## nitrogen-doped polar orthorhombic HfO$_{2}$ (space group Pca2_1), N on 3.12% of anion sites, compensating V_O on 1.56% of O sites, clamped to the polar phase's (111) plane at -2% biaxial strain, in its own lowest orientation, Hf32O61N2 cell
r2SCAN+rVV10 results
mean net Bader charge of Hf: 2.71 e
mean net Bader charge of O: -1.36 e
mean net Bader charge of N: -1.73 e